Computed values

At the r2SCAN ΔSCF on r2SCAN+rVV10 geometries level, an S atom (bonded to 2 H, and to Zn of the surface) of intact adsorbed H2S on hydroxylated wurtzite ZnO(0001) with a bridging OH density of 5.6 × 10¹⁴ cm⁻² (θ = 0.92 nm⁻²) (remark: not checked against measurements; the slab has an unscreened polarization field; at best metastable, as a reacted form is lower; a bond of the surface opens) shows an E$_B$(S 2p3/2) − E$_B$(S 2p3/2 of S bonded to 2 H in gas-phase H$_2$S) of -2.34 eV, a S 2p3/2 XPS shift due to initial-state effects, relative to S with 2 bonded H neighbors in H$_2$S vapor of -0.22 eV and a S 2p3/2 BE shift due to final-state effects, referenced to S with 2 bonded H neighbors in H$_2$S vapor of -2.12 eV.
At the HSE06 ΔSCF on r2SCAN+rVV10 geometries level, an S atom (bonded to C, and to Al of the surface) of intact adsorbed COS on bare α-Al2O3(0001) (coverage 0.73 per nm²) (remark: not checked against measurements) shows an E$_B$(S 2p3/2) − E$_B$(S 2p3/2, S bonded to C in COS gas) of -2.53 eV.
At the RPBE ΔSCF on r2SCAN+rVV10 geometries level, an S atom (bonded to 2 H, and to Ta of the surface) of intact adsorbed H2S on distorted cubic TaN(100) without adsorbates (θ = 0.65 nm⁻²) (remark: not checked against measurements; the thin slab distorts; the surface is metastable, as it has a lower form; the slab is probably too thin, so it may be 0.4 eV off; at best metastable, as a reacted form is lower) shows a S 2p3/2 BE shift from S with 2 bonded H neighbors in H$_2$S vapor (WF of the adsorbate-free surface added) of -2.63 eV.
According to HSE06 ΔSCF on r2SCAN+rVV10 geometries, an S atom (in F2S; bonded to 2 F, and to 2 N of the surface) of reacted SF6 (split into F2S (on N) and 4 × F (on Si)) on pristine (0001) facet of β-phase Si$_3$N$_4$ (θ = 0.67 nm⁻²) (remark: not checked against measurements; the surface is metastable, as it has a lower form; other products may be lower) has an E$_B$(S 2p3/2) − E$_B$(S 2p3/2 of S bonded to 6 F in gas-phase SF$_6$) of -5.21 eV.